First-principles data

Q: What does PBEsol give for orthorhombic ordered Hf0.25Zr0.25Ti0.5Si2 (C222, orthorhombic)?
A: The ΔH_f is -0.6 eV per atom.

Task: estimate the PET-OMAD-S+D3(BJ) (machine-learned potential) result for trigonal ordered In0.375Ga0.625Se0.75S0.25 (P3m1, trigonal).
Answer: ΔH_f -0.5 eV per atom

Q: What does PBEsol give for cubic Co2Nb (Fd-3m, cubic)?
A: The ΔH_f is -0.2 eV per atom.
In the lab, it shows a formation enthalpy of -13.7 kcal/mol, or -0.198 eV/atom (298 K).

Task: estimate the r2SCAN result for monoclinic HfSi3O8 (P2, monoclinic) (remark: doubtful: it includes the strain energy of another functional's geometry).
Answer: ΔH_f -3.0 eV per atom

Task: estimate the r2SCAN result for Ni2OTe (P3m1) (remark: doubtful: it includes the strain energy of another functional's geometry).
Answer: ΔH_f -0.3 eV per atom

Task: estimate the LDA result for rhombohedral ordered Si0.5Ge0.5 (R-3m, rhombohedral) (remark: doubtful: it includes the strain energy of another functional's geometry).
Answer: ΔH_f 0.4 eV per atom

Task: estimate the LDA result for Ca3GeS (Pnma).
Answer: ΔH_f -1.3 eV per atom

Q: What does MACE-MPA-0 (machine-learned potential) give for Ba2PNbO6 (P4/mmm) (remark: doubtful: it relaxed to a cell whose proportions differ from the given one's by over 8%)?
A: The ΔH_f is -2.4 eV per atom.

Task: estimate the MACE-MPA-0 (machine-learned potential) result for Ga5SbP2As4 (R3).
Answer: ΔH_f -0.2 eV per atom

Q: What does PBE give for trigonal SbAlAs2 (P3m1, trigonal)?
A: The ΔH_f is 0.0 eV per atom.

Q: What does LDA give for Sc3LaB (Pm-3m)?
A: The ΔH_f is 0.0 eV per atom.

Q: What does PBE give for cubic SnTiPb2O6 (Fm-3m, cubic)?
A: The ΔH_f is -1.8 eV per atom.

Task: estimate the PBEsol result for cubic double perovskite WCdSr2O6.
Answer: ΔH_f -2.4 eV per atom

Q: What does PBEsol give for tetragonal NaAsTe2 (P4/mbm, tetragonal)?
A: The ΔH_f is -0.1 eV per atom.

Task: estimate the PET-MAD-S 1.6 (machine-learned potential) result for orthorhombic Sn3SSe2 (Immm, orthorhombic).
Answer: ΔH_f -0.4 eV per atom

Q: What does PBEsol give for tetragonal NbCrS2O10 (P4, tetragonal)?
A: The ΔH_f is -1.7 eV per atom.